| compound | case | theory | remark | harmonic vibrational frequency [1/cm] |
|---|---|---|---|---|
| alpha-cristobalite SiO2 (101) surface carrying 4.9 × 10¹⁴ single silanols/cm² | gain peak (mostly the C-H stretch of CH bonded to two C and Ru; the higher in wavenumber of 2 such) in the infrared difference spectrum (after less before, reacting groups only, field normal to the surface, 20 cm-1 line width) of the step Ru(chd)(CO)3 → Ru(chd)(CO)2* + CO (chd = 1,3-cyclohexadiene), cell area 1.6 nm² | r²SCAN+rVV10 | such values missed their lab check in r2SCAN+rVV10; the product may have lower forms | 3175 |